Computed values

Q: What does r²SCAN give for BeCu₂Se₄Si in I4̄?
A: The net spin moment is 0.00 Bohr magnetons per atom.